compound; case; theory; remark; isotropic ¹¹⁵In hyperfine coupling [MHz]; principal ¹¹⁵In hyperfine value (smallest in size) [MHz]; principal ¹¹⁵In hyperfine value (middle in size) [MHz]; principal ¹¹⁵In hyperfine value (largest in size) [MHz]
amorphous InGaZnO4; "In atom (neighbours O at 2.05, 2.10, 2.17, 2.19 and 2.21 Å; nearest metal Ga at 2.97 Å; 2.49 Å from the defect) at an O vacancy (charge +1; the missing O was bonded to 3 In and 1 Zn; nearest metals In at 1.8 Å, Zn at 1.9 Å, In at 2.5 Å, In at 2.6 Å and Ga at 3.5 Å)"; HSE06 on r2SCAN geometries; "not checked against measurements; a learned potential made the glass; this method's Ga and In couplings were 30 to 70% too small in two measured radicals; the isotropic part lacks core polarization; this form is never the stable one in HSE06"; -18.5; -15.2; -20.0; -20.4
amorphous In-Ga-Zn oxide (In:Ga:Zn = 3:2:1); "In atom (neighbours O at 2.14, 2.15, 2.15, 2.19, 2.25 and 2.27 Å; nearest metal Zn at 2.97 Å; 2.95 Å from the defect) at interstitial H (charge 0; as H on metal; nearest metals Zn at 1.7 Å, Ga at 2.5 Å, In at 2.8 Å, Ga at 2.9 Å and In at 2.9 Å)"; LAK on r2SCAN geometries; "a learned potential made the glass; the isotropic part lacks core polarization; this form is never the stable one in HSE06"; -60.6; -59.3; -59.7; -62.9
In-Ga-Zn oxide (amorphous, 3:1:2 metal atomic ratio); "In atom (neighbours O at 2.12, 2.16, 2.19, 2.19, 2.32 and 2.37 Å; nearest metal Zn at 2.97 Å; 5.64 Å from the defect) at an O vacancy (charge +1; the missing O was bonded to 1 In, 1 Ga and 2 Zn; nearest metals Ga at 1.9 Å, Zn at 2.0 Å, Zn at 2.4 Å, In at 2.6 Å and In at 3.4 Å)"; HSE06 on r2SCAN geometries; "not checked against measurements; a learned potential made the glass; this method's Ga and In couplings were 30 to 70% too small in two measured radicals; the isotropic part lacks core polarization; this form is never the stable one in HSE06"; 50.6; 48.1; 48.4; 55.2
In-Ga-Zn oxide (amorphous, 2:3:1 metal atomic ratio); "In atom (neighbours O at 2.13, 2.13, 2.14, 2.17 and 2.19 Å; nearest metal In at 3.22 Å; 4.53 Å from the defect) at an O vacancy (charge +1; the missing O was bonded to 2 Ga and 1 Zn; nearest metals Ga at 1.8 Å, Zn at 2.0 Å, In at 2.5 Å, Ga at 3.0 Å and Zn at 3.2 Å)"; r²SCAN; "not checked against measurements; a learned potential made the glass; it may ionize in a larger cell; this method's Ga and In couplings were 30 to 70% too small in two measured radicals; the isotropic part lacks core polarization; this form is never the stable one in HSE06"; 182; 179; 179; 187